Calculated properties

| Compound | System | Theory | Remark | Result |
|---|---|---|---|---|
| gaseous YBr2 | name: yttrium dibromide | PBE0-D3(BJ)//ωB97X-D3(BJ) | not checked against measurements | ionisation energy (vertical) 6.64 eV; adiabatic ionization energy 6.52 eV; EA_v 1.35 eV; adiabatic electron affinity E_ea 1.47 eV; VDE of the anion 1.57 eV |
| (GaH3)2(g) → 2 GaH3(g) | - | ωB97M-V//ωB97X-D3(BJ) | not checked against measurements | 0 K bond dissociation energy 0.97 eV |